DFT results

* Sn$_5$STe$_4$(11$\bar{2}$0) in R$\bar{3}$m, #166, 6.6 Å slab: r2SCAN (remark: doubtful: it includes the strain energy of another functional's geometry) specific surface energy 0.33 J/m²
* K2IrBr6 in Fm-3m: LDA (remark: doubtful: it includes the strain energy of another functional's geometry) formation enthalpy -1.28 eV/atom
* Ga$_7$Fe$_5$Sc in Imm2, #44, Fe$_{\mathrm{Ga}}$ (q = 0) center (next to 5 Fe, 5 Ga and 2 Sc), 26 atoms/cell: r2SCAN average DOS within approximately ±0.4 eV of the Fermi level 0.455 states/eV per atom, spin polarisation in the vicinity of the Fermi level -10.93 %, net spin magnetisation per cell 24.88 μ_B, highest spin magnetic moment among all atomic sites 2.788 μ_B
* HfCaLi$_2$F$_8$ in I$\bar{4}$, #82, Hf$_{\mathrm{i}}$ (q = 0) center, 24-atom cell, chemical potentials of the pure elements: r2SCAN+rVV10 E$_f$ 5.56 eV
* Ca2Pd2Ag in Immm, (100) surface, 8.9 Å film: r2SCAN work function 3.24 eV
* Zn$_2$Ag$_9$Sr$_3$ in Immm, #71, Ca$_{\mathrm{Sr}}$ center (16-fold site), 11.1% Ca substitution: r2SCAN average DOS within approximately ±0.4 eV of the Fermi level 0.366 states/eV per atom
* ThSi2-type YSi2 in I41/amd, Nb substituting for Si, 1 in 20: SCAN+rVV10 average DOS within approximately ±0.4 eV of the Fermi level 0.449 states/eV per atom
* TlK$_2$PO$_4$(100) in Imm2, #44, 14.2 Å slab: LDA E$_{vac}$ − E$_{VBM}$ 5.02 eV
* SbS$_2$ in C2/m, #12: rVV10 formation enthalpy -0.35 eV/atom
* Ag$_2$ScY$_3$ in P4/mmm, #123: HSE06 (remark: doubtful: it includes the strain energy of another functional's geometry) formation enthalpy -0.19 eV/atom
* Sc$_5$Si$_2$Te$_2$ in Cmce, #64: PBEsol average volume per atom 20.6 Å³ per atom
* Cu$_2$MgSiS$_4$ in I$\bar{4}$2m, #121: PBEsol Debye characteristic temperature from elastic data 372.6 K